First-principles data

| Compound | Symmetry | Theory | Result |
|---|---|---|---|
| HfIr6Al5 | Immm | r²SCAN | n(Hf 5d) per atom summed over filled states 3.0; hafnium 5d band centre (filled states only, Fermi level at zero) -4.32 eV; n(Ir 5d) per atom summed over filled states 8.1; iridium 5d band centre (filled states only, Fermi level at zero) -3.67 eV; n(Al 3p) per atom summed over filled states 2.2; aluminum 3p band centre (filled states only, Fermi level at zero) -5.09 eV |
| orthorhombic Al4 Co1 Ir1 Y2 | #38 | r²SCAN | n(Y 4d) per atom summed over filled states 2.1; yttrium 4d band centre (filled states only, Fermi level at zero) -2.36 eV; n(Co 3d) per atom summed over filled states 8.1; cobalt 3d band centre (filled states only, Fermi level at zero) -1.37 eV; n(Ir 5d) per atom summed over filled states 8.2; iridium 5d band centre (filled states only, Fermi level at zero) -3.09 eV |
| triclinic C4H10N14O3 | #2 | r²SCAN+rVV10 | n(N 2p) per atom summed over filled states 3.2; DOS-weighted average of E − E_VBM over occupied N 2p states -5.16 eV |
| orthorhombic Ge1 Nb2 Ni2 Si1 | #26 | r²SCAN | n(Ge 4p) per atom summed over filled states 3.1; germanium 4p band centre (filled states only, Fermi level at zero) -4.02 eV; n(Si 3p) per atom summed over filled states 3.0; silicon 3p band centre (filled states only, Fermi level at zero) -4.05 eV |
| orthorhombic Dy1 Ga1 Pd2 | #62 | r²SCAN | n(Dy 5d) per atom summed over filled states 1.9; dysprosium 5d band centre (filled states only, Fermi level at zero) -2.58 eV; n(Pd 4d) per atom summed over filled states 9.3; palladium 4d band centre (filled states only, Fermi level at zero) -3.30 eV; n(Ga 4s) per atom summed over filled states 1.2; gallium 4s band centre (filled states only, Fermi level at zero) -6.98 eV |
| WRhPt | Imm2 | r²SCAN | n(W 5d) per atom summed over filled states 4.8; tungsten 5d band centre (filled states only, Fermi level at zero) -3.20 eV; n(Rh 4d) per atom summed over filled states 8.2; rhodium 4d band centre (filled states only, Fermi level at zero) -2.92 eV; n(Pt 5d) per atom summed over filled states 8.8; platinum 5d band centre (filled states only, Fermi level at zero) -4.17 eV |
| tetragonal trinickel silicide | #139 | r²SCAN | n(Ni 3d) per atom summed over filled states 8.9; nickel 3d band centre (filled states only, Fermi level at zero) -2.24 eV; n(Si 3p) per atom summed over filled states 3.1; silicon 3p band centre (filled states only, Fermi level at zero) -5.08 eV |
| tetragonal Ag4 La1 Y3 | #123 | r²SCAN | n(Ag 4d) per atom summed over filled states 9.7; silver 4d band centre (filled states only, Fermi level at zero) -5.17 eV |
| orthorhombic Ge5 Pt3 Sm2 | #72 | r²SCAN | n(Sm 5d) per atom summed over filled states 2.2; samarium 5d band centre (filled states only, Fermi level at zero) -3.15 eV; n(Pt 5d) per atom summed over filled states 8.9; platinum 5d band centre (filled states only, Fermi level at zero) -4.49 eV; n(Ge 4s) per atom summed over filled states 1.4; germanium 4s band centre (filled states only, Fermi level at zero) -9.46 eV |
| orthorhombic B2 Ni5 Sc1 | #71 | r²SCAN | n(Sc 3d) per atom summed over filled states 1.8; scandium 3d band centre (filled states only, Fermi level at zero) -2.60 eV; n(Ni 3d) per atom summed over filled states 8.8; nickel 3d band centre (filled states only, Fermi level at zero) -2.32 eV; n(B 2p) per atom summed over filled states 2.8; boron 2p band centre (filled states only, Fermi level at zero) -4.31 eV |
| tetragonal Fe2 Ga1 Zr2 | #127 | r²SCAN | n(Ga 4p) per atom summed over filled states 2.6; gallium 4p band centre (filled states only, Fermi level at zero) -2.63 eV |
| Y2O2(CN2) | P-3m1 | r²SCAN | n(Y 4d) per atom summed over filled states 1.2; DOS-weighted average of E − E_VBM over occupied Y 4d states -2.80 eV; n(C 2p) per atom summed over filled states 1.9; DOS-weighted average of E − E_VBM over occupied C 2p states -4.52 eV; n(O 2p) per atom summed over filled states 4.9; DOS-weighted average of E − E_VBM over occupied O 2p states -2.06 eV |
| SrCuGa2Al | I-4m2 | r²SCAN | n(Al 3p) per atom summed over filled states 2.3; aluminum 3p band centre (filled states only, Fermi level at zero) -3.36 eV |
| triclinic Fe5 O16 P4 | #2 | r²SCAN+U | n(Fe 3d) per atom summed over filled states 5.9; DOS-weighted average of E − E_VBM over occupied Fe 3d states -4.75 eV; n(P 3p) per atom summed over filled states 1.0; DOS-weighted average of E − E_VBM over occupied P 3p states -6.72 eV; n(O 2p) per atom summed over filled states 5.1; DOS-weighted average of E − E_VBM over occupied O 2p states -4.58 eV |
| tetragonal Ag1 Ca6 Zn1 | #139 | r²SCAN | n(Ag 4d) per atom summed over filled states 9.9; silver 4d band centre (filled states only, Fermi level at zero) -4.92 eV; n(Zn 3d) per atom summed over filled states 10; zinc 3d band centre (filled states only, Fermi level at zero) -7.19 eV |
| K2AcPu3O12 | C2/m | r²SCAN+U | n(K 3p) per atom summed over filled states 6.0; DOS-weighted average of E − E_VBM over occupied K 3p states -12.59 eV; n(Ac 6d) per atom summed over filled states 0.9; DOS-weighted average of E − E_VBM over occupied Ac 6d states -3.34 eV; n(Ac 5f) per atom summed over filled states 0.4; DOS-weighted average of E − E_VBM over occupied Ac 5f states -2.45 eV |
| C10H12CoN2O8S2 | C2/c | r²SCAN+rVV10 | n(C 2p) per atom summed over filled states 2.6; DOS-weighted average of E − E_VBM over occupied C 2p states -5.51 eV; n(O 2p) per atom summed over filled states 4.9; DOS-weighted average of E − E_VBM over occupied O 2p states -4.81 eV; n(S 3p) per atom summed over filled states 1.3; DOS-weighted average of E − E_VBM over occupied S 3p states -7.76 eV |
| tetragonal Rh2 Sn2 Sr1 | #129 | r²SCAN | n(Rh 4d) per atom summed over filled states 8.6; rhodium 4d band centre (filled states only, Fermi level at zero) -2.39 eV; n(Sn 5s) per atom summed over filled states 1.4; tin 5s band centre (filled states only, Fermi level at zero) -7.83 eV; n(Sn 5p) per atom summed over filled states 2.8; tin 5p band centre (filled states only, Fermi level at zero) -3.07 eV |
| WO(SO4)2 | P21/c | r²SCAN+rVV10 | n(W 5d) per atom summed over filled states 3.2; DOS-weighted average of E − E_VBM over occupied W 5d states -4.40 eV; n(S 3p) per atom summed over filled states 1.2; DOS-weighted average of E − E_VBM over occupied S 3p states -6.17 eV; n(O 2p) per atom summed over filled states 4.7; DOS-weighted average of E − E_VBM over occupied O 2p states -2.96 eV |
| Sr3CuAg3 | C2/m | r²SCAN | n(Cu 3d) per atom summed over filled states 9.9; copper 3d band centre (filled states only, Fermi level at zero) -2.64 eV; n(Ag 4d) per atom summed over filled states 9.9; silver 4d band centre (filled states only, Fermi level at zero) -5.07 eV |
| triclinic MnC6H2O4N2·2H2O | #2 | r²SCAN+rVV10 | n(N 2p) per atom summed over filled states 3.3; DOS-weighted average of E − E_VBM over occupied N 2p states -5.95 eV; n(H 1s) per atom summed over filled states 0.4; DOS-weighted average of E − E_VBM over occupied H 1s states -8.26 eV |
| Y6GeSe5 | C2/m | r²SCAN | n(Y 4d) per atom summed over filled states 2.1; n(Ge 4s) per atom summed over filled states 1.3; germanium 4s band centre (filled states only, Fermi level at zero) -8.93 eV; n(Ge 4p) per atom summed over filled states 3.2; germanium 4p band centre (filled states only, Fermi level at zero) -2.38 eV; n(Se 4p) per atom summed over filled states 4.6 |
| Sc2TiZnO | P4/mmm | r²SCAN | n(O 2p) per atom summed over filled states 4.9; oxygen 2p band centre (filled states only, Fermi level at zero) -7.40 eV |
| Ti5AgAl4 | P4/mmm | r²SCAN | n(Ti 3d) per atom summed over filled states 3.0; titanium 3d band centre (filled states only, Fermi level at zero) -1.43 eV; n(Ag 4d) per atom summed over filled states 9.7; silver 4d band centre (filled states only, Fermi level at zero) -5.27 eV; n(Al 3p) per atom summed over filled states 2.4; aluminum 3p band centre (filled states only, Fermi level at zero) -3.04 eV |
| hexagonal In1 Rh1 Y1 | #189 | r²SCAN | n(In 5p) per atom summed over filled states 2.1; indium 5p band centre (filled states only, Fermi level at zero) -2.59 eV |
| BiMn2O2(PO4) | Pnma | r²SCAN+U | n(P 3p) per atom summed over filled states 1.1; DOS-weighted average of E − E_VBM over occupied P 3p states -6.73 eV; n(O 2p) per atom summed over filled states 5.1; DOS-weighted average of E − E_VBM over occupied O 2p states -4.23 eV |
| GdO(NO3) | Aem2 | r²SCAN+rVV10 | n(O 2p) per atom summed over filled states 4.5; DOS-weighted average of E − E_VBM over occupied O 2p states -2.82 eV |
| triclinic C8H20Cu3N2O14P4 | #2 | r²SCAN+rVV10 | n(N 2p) per atom summed over filled states 3.5; DOS-weighted average of E − E_VBM over occupied N 2p states -7.38 eV; n(H 1s) per atom summed over filled states 0.6; DOS-weighted average of E − E_VBM over occupied H 1s states -5.90 eV; n(Cu 3d) per atom summed over filled states 9.2; DOS-weighted average of E − E_VBM over occupied Cu 3d states -1.91 eV |
| EuRu2Si2 | I4/mmm | r²SCAN | n(Si 3p) per atom summed over filled states 2.6; silicon 3p band centre (filled states only, Fermi level at zero) -3.34 eV |
| orthorhombic K1 Se6 Zr2 | #71 | r²SCAN+rVV10 | n(K 3p) per atom summed over filled states 6.0; potassium 3p band centre (filled states only, Fermi level at zero) -14.63 eV; n(Zr 4d) per atom summed over filled states 2.7; n(Se 4p) per atom summed over filled states 4.5; selenium 4p band centre (filled states only, Fermi level at zero) -3.32 eV |
| monoclinic Al7 Mg3 Pd4 | #12 | r²SCAN | n(Pd 4d) per atom summed over filled states 9.4; palladium 4d band centre (filled states only, Fermi level at zero) -4.20 eV; n(Al 3p) per atom summed over filled states 2.4; aluminum 3p band centre (filled states only, Fermi level at zero) -3.63 eV |
| monoclinic Ba1 Pb2 Rb2 S4 | #12 | r²SCAN+rVV10 | n(Pb 6p) per atom summed over filled states 1.9; n(S 3p) per atom summed over filled states 5.0; DOS-weighted average of E − E_VBM over occupied S 3p states -1.66 eV |